Calculated properties

Ru (space group P63/mmc), free-standing 0.94 nm thick (10-10) film, 8 atomic layers, both faces Ru-terminated and cut 0.78 Å above the next layer by r2SCAN meta-GGA (remark: magnetic here, unlike the bulk, perhaps spuriously) => relaxed interlayer distance between layers 1 and 2 from the top 0.673 Å, relaxed interlayer distance between layers 2 and 3 from the top 1.543 Å, relaxed interlayer distance between layers 3 and 4 from the top 0.766 Å